Formula, Functional, Remark, σ[ε(0/-2)] across void-adjacent sites [eV], σ[ε(0/-1)] across void-adjacent sites [eV], σ[ε(-1/-2)] across void-adjacent sites [eV]
low-density amorphous InGaZnO4 (5.53 g/cm³) containing one interstitial O2 molecule, HSE06 hybrid DFT, "a learned potential made the glass; not checked against measurements, and a related check on crystals missed", 0.27, 0.40, 0.26